Calculated properties

[r2SCAN meta-GGA] low-density a-InGaZnO4 model with ρ = 5.24 g·cm⁻³, O atom (bonded to 1 In and 2 Ga; 2.90 Å from the defect) at interstitial H (charge +1; as a hydroxyl; nearest metals Ga at 2.4 Å, Ga at 2.5 Å, Ga at 2.5 Å, Ga at 2.6 Å and Zn at 2.8 Å) (remark: such values missed their lab check; a learned potential made the glass): oxygen-17 quadrupolar coupling C_Q = 4.83 MHz, asymmetry ηQ of the quadrupole coupling tensor = 0.51